1. B-doped Σ5 (210)[001] symmetric tilt grain boundary of bcc W, ground-state interstitial site, Γ = 1/0.90 atoms/nm²: r2SCAN meta-GGA (remark: this method missed its lab check) solute trapping energy relative to an interstitial site in bulk W, negative if trapped -3.91 eV
2. a-GaZnO (Ga:Zn = 1:1), O atom (neighbours Ga at 1.85 Å (which has 3 O), Ga at 1.88 Å (4 O), Zn at 1.92 Å (3 O); 2.8 Å from the defect) at an O vacancy (charge 0; the missing O was bonded to 2 Ga and 2 Zn; nearest metals Zn at 1.7 Å, Ga at 1.8 Å, Ga at 1.8 Å, Zn at 2.6 Å and Zn at 3.1 Å): r2SCAN meta-GGA (remark: not checked against measurements; a learned potential made the glass; with the core hole its sign may differ) O 1s binding energy shift without final-state effects, relative to the O average in the defect-free film 0.73 eV, initial-state chemical shift of the O 1s XPS binding energy from the same atom's defect-free value 0.35 eV
3. Σ39 (752)[-111] symmetric tilt grain boundary in fcc Al: r2SCAN meta-GGA (remark: this method missed its lab check) EGB 0.665 J/m^2, excess volume per unit interface area 0.42 Å
4. pair of neutral Mg and Ca atoms in vacuum, collision treated classically, repulsive wall only, lowest state found, as a function of relative translational energy: scalar-relativistic ωB97M-V (remark: not checked against measurements) elastic momentum-transfer cross section Qm at 100 eV 3.26 Å², elastic momentum-transfer cross section Qm at 300 eV 1.63 Å², elastic momentum-transfer cross section Qm at 1000 eV 0.723 Å², elastic momentum-transfer cross section Qm at 3000 eV 0.305 Å²
5. amorphous Al2O3 with 7.2 OH per nm², reaction O-H* + SiH3(nBu) → O-SiH2(nBu)* + H2 (SiH3(nBu) = butylsilane), 1.11 nm² cell, gas at 10 Pa: transition-state theory on rev-vdW-DF2//r2SCAN+rVV10 (remark: this method missed its lab check on sticking probabilities; a higher saddle may lie on the way; includes a surface proton's move; one patch of a glass that a learned potential made; the slab has a lower form) Arrhenius activation energy for reaction from the adsorbed state (250 °C) 0.77 eV, decadic logarithm of the rate coefficient in s⁻¹ for reaction out of the adsorbed state at 250 °C 3.6
6. a-GaZnO (Ga:Zn = 1:2), Zn atom (neighbours O at 1.95, 1.96, 2.02 and 2.10 Å; H at 1.86 Å; nearest metal Zn at 2.88 Å; 1.86 Å from the defect) at interstitial H (charge 0; as H on metal; nearest metals Zn at 1.9 Å, Zn at 1.9 Å, Zn at 2.8 Å, Ga at 2.9 Å and Ga at 3.4 Å): HSE06 on r2SCAN geometries (remark: a learned potential made the glass; the structure isn't a minimum in HSE06; this form is never the stable one in HSE06) s-orbital spin population in the atom's PAW sphere -0.008 electrons, l = 1 projected spin population in the atom's PAW augmentation sphere 0.005 electrons, net spin of d character in the atom's projector augmented-wave sphere 0.044 electrons
7. SiO2(101) surface (α-cristobalite) bearing 4.9 OH/nm² as single silanols, reaction O-MoCl4* + BEt3 → O-MoEtCl3* + BEt2Cl (ligand swap with a co-reactant; following O-H* + MoCl5 → O-MoCl4* + HCl; the grafted Mo is bonded to one O of the surface), 1.63 nm² supercell: RPBE//r2SCAN+rVV10 (remark: not checked against measurements) reactant adsorption energy (negative if bound) 0.29 eV, net reaction energy including product desorption, from separated reactants to separated products 0.11 eV, energy change from separated reactants to products still adsorbed on the surface 0.93 eV, desorption energy of the volatile product -0.83 eV
8. a-In2O3, In atom (bonded to 6 O; to 5 O without the defect; 3.45 Å from the defect) at an O vacancy holding one H (charge -1; as H on metal; the missing O was bonded to 3 In; nearest metals In at 1.8 Å, In at 1.9 Å, In at 2.2 Å, In at 3.5 Å and In at 3.5 Å): r2SCAN meta-GGA (remark: such values missed their lab check, which had only other elements; a learned potential made the glass; it may ionize in a larger cell; metals trap two of the electrons, and in HSE06 such forms are almost never as stable as charge +1) ¹¹⁵In NMR quadrupolar coupling parameter C_Q -228 MHz, asymmetry parameter of the nuclear quadrupole interaction 0.71
9. a-InGaZnO (In:Ga:Zn = 1:3:2), O atom (neighbours Ga at 1.83 Å (which has 3 O), Zn at 1.89 Å (4 O), Zn at 2.08 Å (4 O); 2.8 Å from the defect) at an O vacancy holding two H (charge 0; as two H on metals; the missing O was bonded to 2 Ga and 1 Zn; nearest metals Ga at 1.7 Å, Zn at 2.0 Å, Ga at 2.0 Å, Ga at 3.1 Å and In at 3.4 Å): r2SCAN meta-GGA (remark: not checked against measurements; a learned potential made the glass; with the core hole its sign may differ) O 1s binding energy shift without final-state effects, relative to the O average in the defect-free film -0.21 eV, initial-state chemical shift of the O 1s XPS binding energy from the same atom's defect-free value 0.22 eV
10. HfZrO4 (Pc), vacancy of Hf, polar orthorhombic phase, Hf and Zr in alternate (001) planes, charge -4, atom: Hf with 7 O at 2.05 to 2.23 Å, 3.5 Å from the defect: PBEsol ΔSCF on r2SCAN geometries (remark: such values missed their lab check, which had only other elements; the frozen core may make Hf's shifts 10 to 20% too large) Hf 4f core-electron binding energy shift (ΔCEBE) relative to the pristine lattice -0.76 eV
11. the gas-phase ion-pair formation e⁻ + InHCl → InH⁺ + Cl⁻ + e⁻: ωB97M-V//ωB97X-D3(BJ) (remark: not checked against measurements) 0 K thermochemical limit for the reaction 7.15 eV
12. Si-Si bond cleavage in SiH2(OH)-Si(OH)3 (a cluster model of silicon) by HF2⁻ in aqueous solution, microsolvated by 3 extra waters, 1 mol/L etchant, associative route: DLPNO-CCSD(T)/CBS//B3LYP-D4 plus ωB97M-V/SMD solvation (remark: this method missed its lab check; B3LYP-D4 and ωB97M-V disagree, so the saddle may be misplaced) Gibbs free energy barrier at 25 °C (largest rise from the reactants or any preceding minimum) 89.7 kJ mol⁻¹, log10 of the Eyring rate constant per bond (s⁻¹) at 25 °C and 1 M etchant -2.9